| crystal | symmetry | theory | cell volume per atom [A^3/atom] |
|---|---|---|---|
| Mg2SnS4 | Fd-3m | LAK | 21 |